DFT results

[PBE] Ti6CN5 (C2/m), biaxially strained by +1.5% in the (001) plane: length of lattice vector a = 9.675 Å, unit cell dimension b = 4.320 Å, lattice parameter c = 5.992 Å, density = 5.170 g/cm^3, average nearest-neighbor distance ⟨dNN⟩ = 2.121 Å, shortest bond length from N to its first coordination sphere = 2.121 Å
[AM05] Sn (R-3): electronic DOS in a window of about ±0.2 eV centered on the Fermi energy = 0.207 states/eV per atom
[PET-OMAD-S (machine-learned potential)] hexagonal InGaO3 (P63/mmc), +2% biaxial strain in the (0001) plane, other dimensions held: E_strain = 11.49 meV/atom, average in-plane stress (tensile positive) = 7.563 GPa
[PBE+D3(BJ)] MgZn3O4 (P3m1), -1.2% biaxial strain in the (0001) plane: direction-averaged hole mass mh (harmonic mean) = 0.697 m₀
[LDA] TlBiS2 (P6_3/mmc): elastic stiffness coefficient c44 = 29.39 GPa, νH = 0.300, aggregate compressional wave velocity VP = 3.286 km/s, polycrystalline transverse sound velocity = 1.755 km/s, elastic Debye temperature θD = 198.4 K
[r²SCAN] δ-CsPbI3 (Pnma): calculated E_gap = 2.84 eV
[r²SCAN] RhCoPt2 (C2/m): net magnetic moment μ = 0.95 μB per atom
[MEAM (force field)] LiMg (P-6m2), -1.5% biaxial strain in the (10-10) plane (remark: without LO-TO splitting): highest optical phonon frequency at Γ = 246 cm-1
[PET-MAD-S 1.6 (machine-learned potential)] Sn7Si (Cm), biaxially strained by -1.5% in the (001) plane: volume = 32.8 Å3/atom
[PBEsol] Mg2CdFeO4 (P4/mmm), at 7.5 GPa: length of lattice vector a = 3.936 Å, lattice parameter c = 5.650 Å, density = 5.329 g/cm^3, average nearest-neighbor distance ⟨dNN⟩ = 2.081 Å, shortest bond length from Mg to its first coordination sphere = 2.422 Å, longest center-to-vertex distance in the Mg coordination polyhedron = 2.423 Å
[PET-MAD-S 1.6 (machine-learned potential)] defect chalcopyrite CdIn2Se4: E − E(I-42m) = -3.42 meV/atom
[PBE] HoCoAl (Amm2): length of lattice vector a = 8.405 Å, unit cell dimension b = 5.371 Å, lattice parameter c = 9.183 Å
[PBE] GaSn (P63/mmc): density = 6.250 g/cm^3, average nearest-neighbor distance ⟨dNN⟩ = 2.945 Å, length of lattice vector a = 4.389 Å, lattice parameter c = 6.002 Å, shortest interatomic distance involving Sn = 2.945 Å
[MACE-MPA-0+D3(BJ) (machine-learned potential)] InGa3O6 (Cm): volume = 11.9 Å3/atom
[PBE] MgMnTe2 (P-4m2), uniaxial strain ε = +1.2% along [001]: highest zone-center phonon frequency of the computed cell = 251.8 cm-1, largest local magnetic moment (spin contribution) = 4.171 μB, E_strain = 0.312 meV/atom, uniaxial stress (+ tensile, − compressive) = 0.259 GPa
[LDA] BAs, 2D sheet (remark: without LO-TO splitting): highest optical phonon frequency at Γ = 850 cm-1